Within PBE+D3(BJ), W2Mo2Se5Te3 (P3m1, #156) (shear strain of +1.2% between the [11-20] and [1-100] directions) is found to have an energy relative to the unstrained cell of 0.672 meV/atom and a shear stress of 0.834 GPa.
Ga3V3N8 (Pm, #6) ([001] axis strained by +3%, remaining dimensions unchanged) was studied in PBEsol, where its energy relative to the unstrained cell equals 5.416 meV/atom and its uniaxial stress, positive in tension equals 5.228 GPa.
ordered Mg0.25Zn0.75O (Cm, #8) (under uniaxial strain of +1% in the [001] direction) was studied in PW91, where its energy relative to the unstrained cell equals 0.310 meV/atom and its uniaxial stress, positive in tension equals 0.981 GPa.
Within PET-MAD-S 1.6 (machine-learned potential), ordered In0.5Sc0.5N (P3m1, #156) (+1% (0001) biaxial strain) is found to have an energy relative to the unstrained cell of 1.494 meV/atom and a mean in-plane stress, positive in tension of 1.518 GPa.
chalcopyrite ZnSiAs2 (-2% (100) biaxial strain) was studied in PET-MAD-S 1.6 (machine-learned potential), where its energy relative to the unstrained cell equals 6.440 meV/atom and its mean in-plane stress, positive in tension equals -2.427 GPa.
Hf3WO8 (Cmmm, #65) (-0.5% (001) biaxial strain) was studied in PBE, where its energy relative to the unstrained cell equals 0.760 meV/atom and its mean in-plane stress, positive in tension equals -1.641 GPa.
Within PBEsol, CuAu-ordered In0.5Ga0.5Sb (+1% (001) biaxial strain) is found to have an energy relative to the unstrained cell of 1.227 meV/atom and a mean in-plane stress, positive in tension of 0.649 GPa.
Within rSCAN, rutile GeO2 (P4_2/mnm, #136) (under uniaxial strain of -3.6% in the [001] direction) is found to have an energy relative to the unstrained cell of 20.15 meV/atom and a uniaxial stress, positive in tension of -19.16 GPa.
Within PBEsol, Ti2AgCu (P4mm, #99) (+1.5% (001) biaxial strain) (remark: doubtful: it includes the strain energy of another functional's geometry) is found to have an energy relative to the unstrained cell of 8.660 meV/atom.
LaBiAl2O6 (I-42m, #121) (under uniaxial strain of -0.75% in the [100] direction) was studied in PBEsol, where its energy relative to the unstrained cell equals 0.635 meV/atom and its uniaxial stress, positive in tension equals -2.300 GPa.
Sn5Cd3O8 (Cm, #8) ((001) biaxial strain, ε∥ = +2.4%, ε⊥ = 0) was studied in rVV10, where its energy relative to the unstrained cell equals 8.294 meV/atom and its mean in-plane stress, positive in tension equals 2.847 GPa.
Within PBEsol, LaLuCO (R3m) (-3% uniaxial strain along [0001]) is found to have an energy relative to the unstrained cell of 7.417 meV/atom and a uniaxial stress, positive in tension of -4.729 GPa.
Within rigid-ion Morse (force field), ordered Mg0.2Zn0.8O (I-4, #82) (-2% (001) biaxial strain) is found to have an energy relative to the unstrained cell of 2.515 meV/atom and a mean in-plane stress, positive in tension of -1.800 GPa.
Within MACE-MPA-0 (machine-learned potential), NiCr2O4 (Fd-3m) (+4.5% biaxial strain in the (001) plane, other dimensions held) is found to have an energy relative to the unstrained cell of 54.10 meV/atom and a mean in-plane stress, positive in tension of 15.59 GPa.
Cd2Zn2Se3Te (Cm, #8) ((001) biaxial strain, ε∥ = -4.5%, ε⊥ = 0) was studied in SevenNet-0 (machine-learned potential), where its energy relative to the unstrained cell equals 37.76 meV/atom and its mean in-plane stress, positive in tension equals -5.269 GPa.
Ru2Co4NiPt (P2/m, #10) (+1.5% (010) biaxial strain) was studied in MACE-MPA-0 (machine-learned potential), where its energy relative to the unstrained cell equals 7.041 meV/atom and its mean in-plane stress, positive in tension equals 5.879 GPa.
MnCoP (Pnma, #62) (-1.5% (100) biaxial strain) was studied in PET-OMat-S (machine-learned potential), where its energy relative to the unstrained cell equals 5.787 meV/atom and its mean in-plane stress, positive in tension equals -5.585 GPa.
Mn3Co4 (R-3m, #166) (-1% (0001) biaxial strain) was studied in MEAM (force field), where its energy relative to the unstrained cell equals 2.207 meV/atom and its mean in-plane stress, positive in tension equals -3.165 GPa.
Ti2CN (R-3m, #166) (under uniaxial strain of -1.2% in the [1-100] direction) was studied in PET-OMat-S (machine-learned potential), where its energy relative to the unstrained cell equals 1.950 meV/atom and its uniaxial stress, positive in tension equals -5.259 GPa.
Within PET-OMAD-S (machine-learned potential), Cd5HgS2Se4 (P3m1, #156) (+0.8% (0001) biaxial strain) is found to have an energy relative to the unstrained cell of 0.951 meV/atom and a mean in-plane stress, positive in tension of 0.679 GPa.
hexagonal perovskite RbNiCl3 (under uniaxial strain of +1% in the [0001] direction) was studied in PET-OMat-S+D3(BJ) (machine-learned potential), where its energy relative to the unstrained cell equals 0.408 meV/atom and its uniaxial stress, positive in tension equals 0.541 GPa.
HfGeO4 (Pmn2_1, #31) (-1.6% (001) biaxial strain) was studied in PBEsol, where its energy relative to the unstrained cell equals 3.369 meV/atom and its mean in-plane stress, positive in tension equals -1.832 GPa.
Within rigid-ion Morse (force field), ZnSiO3 (R32, #155) ((0001) biaxial strain, ε∥ = +2%, ε⊥ = 0) is found to have an energy relative to the unstrained cell of 10.99 meV/atom and a mean in-plane stress, positive in tension of 9.277 GPa.
Within SevenNet-0 (machine-learned potential), stannite-type Cu2ZnSnSe4 (+0.8% (001) biaxial strain) is found to have an energy relative to the unstrained cell of 0.488 meV/atom and a mean in-plane stress, positive in tension of 0.401 GPa.